First-principles data

r²SCAN gives an Mo atom inserted into amorphous MgSiO3 (Fermi level in the centre of the gap) (remark: not checked against measurements; a learned potential made the glass; a higher charge may be more stable) an energetically favored charge state of 3 e.